DFT results

formula & space group & case & method & mean separation of the defect's boron atom from 3 neighbouring nitrogen atoms [Å] & total spin magnetic moment [μ_B] \\
\hline
wurtzite GaN & P6$_3$mc, hexagonal & B-on-Ga substitution next to a Sn-on-Ga substitution (B$_{Ga}$–Sn$_{Ga}$), charge state +1, C1 symmetry & r2SCAN & 1.651 & 0 \\